First-principles data

Crystal  Symmetry  Functional  Result
monoclinic La5Cu2Ga5  C2/m  DFT (r2SCAN)  ħω_p 2.54 eV; vF,rms 2.84 ×10⁵ m/s; ρ0λ product 23.1 ×10⁻¹⁶ Ω m²; minimum plasma frequency 1.82 eV; ωp,max 3.21 eV; product of bulk resistivity and mean free path (ρ0λ) along the optimal axis 15.1 ×10⁻¹⁶ Ω m²
orthorhombic La2Zn5Al  Cmcm  DFT (r2SCAN)  ħω_p 2.68 eV; vF,rms 3.34 ×10⁵ m/s; ρ0λ product 24.8 ×10⁻¹⁶ Ω m²; minimum plasma frequency 2.46 eV; ωp,max 2.91 eV; product of bulk resistivity and mean free path (ρ0λ) along the optimal axis 21.9 ×10⁻¹⁶ Ω m²
LuIn3  Pm-3m  DFT (r2SCAN)  ħω_p 6.74 eV; vF,rms 9.40 ×10⁵ m/s; ρ0λ product 11.0 ×10⁻¹⁶ Ω m²
rhombohedral Pt3Cd2Ga  R-3m  DFT (r2SCAN)  ħω_p 4.30 eV; vF,rms 7.23 ×10⁵ m/s; ρ0λ product 20.0 ×10⁻¹⁶ Ω m²; minimum plasma frequency 3.50 eV; ωp,max 5.56 eV; product of bulk resistivity and mean free path (ρ0λ) along the optimal axis 12.3 ×10⁻¹⁶ Ω m²